Ag2SnSe2S (Cmc21) by HSE06+D3 => computed least direct gap 0.98 eV, density 5.71 g/cm³, energy above competing phases 49 meV/atom
lithium bismuth sulfide (Li3BiS3) (R-3) by HSE06 => computed least direct gap 3.18 eV, computed band gap with spin-orbit coupling 2.23 eV
scheelite-type NdAsO4 by r²SCAN (remark: 4f levels left out) => computed least direct gap 4.90 eV
BiSbTe3 (Pnma) by HSE06+D3 => computed least direct gap 0.84 eV, density 7.60 g/cm³, energy above competing phases 37 meV/atom
NaMn2(PO4)(P2O7) (C2/c) by HSE06 => computed least direct gap 2.95 eV
Zn2GeSiP4 (I-4) by HSE06 => computed least direct gap 2.07 eV, computed band gap with spin-orbit coupling 1.87 eV
SiSe (Pmna) by HSE06 => computed least direct gap 1.10 eV, computed band gap with spin-orbit coupling 1.09 eV
barium zinc oxide (Ba2ZnO3) (C2/c) by r²SCAN => computed least direct gap 3.44 eV
TeSe5 (C2) by HSE06 => computed least direct gap 1.86 eV, computed band gap with spin-orbit coupling 1.63 eV
Ca3BiI3 (Pm-3m) by HSE06 => computed least direct gap 2.05 eV, density 4.45 g/cm³, energy above competing phases 13 meV/atom
calcium titanium nitride (Ca4TiN4) (P-1) by HSE06 => computed least direct gap 2.63 eV, density 3.12 g/cm³, energy above competing phases -52 meV/atom
P (P-1) by HSE06+D3 => computed least direct gap 3.33 eV, density 2.24 g/cm³, energy above competing phases 261 meV/atom; vs experiment: band gap = 1.9 eV (fibrous red phosphorus), density = 1.88 g/cm³ (β white, low-temperature phase, actual measurement temperature unclear)
orthorhombic In2Mo3O12 by HSE06 => computed least direct gap 5.52 eV, computed band gap with spin-orbit coupling 5.50 eV
HfV2O6 (P42/mnm) by HSE06 => computed least direct gap 2.43 eV, computed band gap with spin-orbit coupling 2.29 eV, density 6.55 g/cm³
Rb4V2O7 (C2/m) by r2SCAN+U => computed least direct gap 3.97 eV, computed band gap with spin-orbit coupling 3.94 eV
calcium mercury oxide (CaHgO2) (R-3m) by HSE06 => computed least direct gap 4.21 eV, computed band gap with spin-orbit coupling 3.70 eV